We ran PBEsol on a (001) thin film of NiSi (about 8 Å thick) and found that its N(E) within ~0.2 eV of E_F is 0.472 states/eV per atom. When the Pb_In defect in rhombohedral InGaTe2 in R-3m (1 in 13) is calculated with PBEsol, the N(E) within ~0.4 eV of E_F is 0.401 states/eV per atom.